Relaxed structures from a DFT study of these cases:
- perovskite SrTiO3 with 4 Bi for Sr and 4 Sc for Ti in 8 formula units; one quasi-random cell, stress-free
- perovskite BiScO3; stress-free

They can include metastable forms, forms that only their symmetry keeps from distorting, and reference structures, such as a clean host or a free molecule. Many lattices were held, and may come from another functional. Learned potentials proposed many of the starting structures, and made any amorphous part.

A crystal, started in the perovskite structure (BiScSrTiO6), relaxed in PBEsol with the lattice free:
{"group": "Cc", "cell": {"a": 11.352, "b": 11.265, "c": 7.934, "beta": 90.56}, "sites": [["Bi", "4a", 0.0306, 0.493, 0.9735], ["Bi", "4a", 0.2957, 0.2459, 0.4874], ["O", "4a", 0.0019, 0.2822, 0.0132], ["O", "4a", 0.096, 0.4029, 0.7187], ["O", "4a", 0.113, 0.1195, 0.2404], ["O", "4a", 0.1257, 0.3591, 0.3167], ["O", "4a", 0.1324, 0.1238, 0.7739], ["O", "4a", 0.2215, 0.4513, 0.0018], ["O", "4a", 0.2479, 0.0083, 0.5107], ["O", "4a", 0.3516, 0.1373, 0.256], ["O", "4a", 0.3702, 0.3681, 0.6985], ["O", "4a", 0.3772, 0.3772, 0.3146], ["O", "4a", 0.3777, 0.119, 0.7711], ["O", "4a", 0.4703, 0.2873, 0.994], ["Sc", "4a", 0.0057, 0.2475, 0.739], ["Sc", "4a", 0.2539, 0.4996, 0.7485], ["Sr", "4a", 0.02, 0.0045, 0.0002], ["Sr", "4a", 0.2542, 0.2328, 0.0011], ["Ti", "4a", 0.0093, 0.2411, 0.2677], ["Ti", "4a", 0.2598, 0.0082, 0.7445]]}

A crystal, started in the perovskite structure (BiScSrTiO6), relaxed in r2SCAN+rVV10 with the lattice free:
{"group": "Cc", "cell": {"a": 11.378, "b": 11.291, "c": 7.939, "beta": 90.49}, "sites": [["Bi", "4a", 0.0322, 0.4942, 0.9752], ["Bi", "4a", 0.2977, 0.2449, 0.4885], ["O", "4a", 0.0017, 0.2814, 0.0127], ["O", "4a", 0.0976, 0.4017, 0.718], ["O", "4a", 0.1138, 0.1213, 0.2412], ["O", "4a", 0.1233, 0.3615, 0.3148], ["O", "4a", 0.1313, 0.1226, 0.7725], ["O", "4a", 0.2214, 0.4517, 0.0016], ["O", "4a", 0.2477, 0.0068, 0.511], ["O", "4a", 0.3526, 0.1365, 0.2576], ["O", "4a", 0.3714, 0.3688, 0.6984], ["O", "4a", 0.3759, 0.1201, 0.7685], ["O", "4a", 0.376, 0.3762, 0.3141], ["O", "4a", 0.4701, 0.286, 0.9936], ["Sc", "4a", 0.006, 0.2477, 0.7389], ["Sc", "4a", 0.2544, 0.4995, 0.7486], ["Sr", "4a", 0.0195, 0.004, 0.0011], ["Sr", "4a", 0.2531, 0.2326, 0.0022], ["Ti", "4a", 0.0091, 0.2414, 0.2677], ["Ti", "4a", 0.2596, 0.0081, 0.7451]]}

A crystal, started in the perovskite structure (BiScSrTiO6), relaxed in LDA with the lattice free:
{"group": "Cc", "cell": {"a": 11.18, "b": 11.159, "c": 7.851, "beta": 90.35}, "sites": [["Bi", "4a", 0.0277, 0.4899, 0.9765], ["Bi", "4a", 0.2829, 0.2499, 0.4804], ["O", "4a", 0.0107, 0.2823, 0.0137], ["O", "4a", 0.0949, 0.4045, 0.7194], ["O", "4a", 0.1127, 0.1174, 0.2433], ["O", "4a", 0.1311, 0.356, 0.3209], ["O", "4a", 0.1342, 0.1246, 0.7701], ["O", "4a", 0.2228, 0.4517, 0.0027], ["O", "4a", 0.2489, 0.0062, 0.5087], ["O", "4a", 0.3499, 0.1406, 0.2582], ["O", "4a", 0.3689, 0.3651, 0.6973], ["O", "4a", 0.3789, 0.3787, 0.3179], ["O", "4a", 0.3832, 0.1155, 0.7688], ["O", "4a", 0.4698, 0.2862, 0.9942], ["Sc", "4a", 0.0048, 0.2479, 0.7408], ["Sc", "4a", 0.254, 0.4992, 0.7493], ["Sr", "4a", 0.0198, 0.0031, 0.0014], ["Sr", "4a", 0.2525, 0.2334, 0.9997], ["Ti", "4a", 0.0068, 0.2412, 0.2636], ["Ti", "4a", 0.2599, 0.0078, 0.7442]]}
